- IrAl [Pm-3m], randomly placed interstitial N atoms, 11.8 per 100 lattice sites, begun on the site that a learned potential chose: DFT-PBEsol (remark: the interstitials may not be on their most stable site; many interstitials left their starting site) rms displacement u$_{rms}$ of atoms from their lattice sites 0.26 angstrom, greatest principal strain in any simulation cell with respect to the perfect crystal of equal volume, uncertain by ≤2 points 2.3 %, mean number of aluminum neighbours around an interstitial 2.5, mean number of iridium neighbours around an interstitial 2.2
- nickel silicide NiSi [Pnma, orthorhombic], randomly distributed Al_Si substitutional defects, 12.0 defects per 100 lattice sites, i.e. 24% of the Si sublattice: DFT-PBEsol (remark: a cell changed shape, which a film might not allow) rms displacement u$_{rms}$ of atoms from their lattice sites 0.11 angstrom, greatest principal strain in any simulation cell with respect to the perfect crystal of equal volume, uncertain by ≤2 points 4.6 %
- Ta [Im$\bar{3}$m, cubic], fluorine atoms inserted at random interstitial positions, N$_{defects}$/N$_{sites}$ = 6.0/100: DFT-PBEsol rms displacement u$_{rms}$ of atoms from their lattice sites 0.16 angstrom, greatest principal strain in any simulation cell with respect to the perfect crystal of equal volume, uncertain by ≤2 points 0.5 %, mean number of tantalum neighbours around an interstitial 5.2
- Cu [Fm-3m], randomly placed Ga atoms on Cu sites, 12.0 per 100 lattice sites: DFT-PBEsol rms displacement u$_{rms}$ of atoms from their lattice sites 0.05 angstrom, greatest principal strain in any simulation cell with respect to the perfect crystal of equal volume, uncertain by ≤2 points 0.6 %
- titanium silicide TiSi$_{2}$ [Fddd, orthorhombic], randomly distributed Al_Si substitutional defects, 11.9 defects per 100 lattice sites, i.e. 18% of the Si sublattice: DFT-PBEsol rms displacement u$_{rms}$ of atoms from their lattice sites 0.07 angstrom, greatest principal strain in any simulation cell with respect to the perfect crystal of equal volume, uncertain by ≤2 points 0.3 %
- cobalt silicide CoSi$_{2}$ [Fm$\bar{3}$m, cubic], randomly distributed Sn_Si substitutional defects, 5.8 defects per 100 lattice sites, i.e. 9% of the Si sublattice: DFT-PBEsol rms displacement u$_{rms}$ of atoms from their lattice sites 0.09 angstrom, greatest principal strain in any simulation cell with respect to the perfect crystal of equal volume, uncertain by ≤2 points 0.4 %
- molybdenum silicide Mo$_{3}$Si [Pm$\bar{3}$n, cubic], oxygen atoms inserted at random interstitial positions, N$_{defects}$/N$_{sites}$ = 3.1/100: DFT-PBEsol (remark: the interstitials may not be on their most stable site) rms displacement u$_{rms}$ of atoms from their lattice sites 0.10 angstrom, greatest principal strain in any simulation cell with respect to the perfect crystal of equal volume, uncertain by ≤2 points 0.5 %, mean number of silicon neighbours around an interstitial 1, mean number of molybdenum neighbours around an interstitial 3.4
- titanium silicide TiSi [Pnma, orthorhombic], randomly distributed Si vacancies, 12.0 per 100 lattice sites, i.e. 24% of the Si sublattice, ferromagnetic initialization: DFT-PBEsol (remark: the lattice partly rebuilt itself on relaxing; a cell changed shape, which a film might not allow; not fully relaxed; relaxed without spin) rms displacement u$_{rms}$ of atoms from their lattice sites 0.25 angstrom, greatest principal strain in any simulation cell with respect to the perfect crystal of equal volume, uncertain by ≤2 points 5.7 %
- Al3Sc [Pm-3m], randomly placed Rh atoms on Al sites, 12.0 per 100 lattice sites, or 16% of the Al sites: DFT-PBEsol rms displacement u$_{rms}$ of atoms from their lattice sites 0.11 angstrom, greatest principal strain in any simulation cell with respect to the perfect crystal of equal volume, uncertain by ≤2 points 0.4 %
- intermetallic CuAl$_{2}$ [I4/mcm, tetragonal], randomly distributed Ru_Cu substitutional defects, 11.9 defects per 100 lattice sites, i.e. 36% of the Cu sublattice: DFT-PBEsol rms displacement u$_{rms}$ of atoms from their lattice sites 0.12 angstrom, greatest principal strain in any simulation cell with respect to the perfect crystal of equal volume, uncertain by ≤2 points 2.5 %
- intermetallic NiAl [Pm$\bar{3}$m, cubic], randomly distributed Cu_Ni substitutional defects, 11.8 defects per 100 lattice sites, i.e. 24% of the Ni sublattice: DFT-PBEsol rms displacement u$_{rms}$ of atoms from their lattice sites 0.04 angstrom, greatest principal strain in any simulation cell with respect to the perfect crystal of equal volume, uncertain by ≤2 points 0.3 %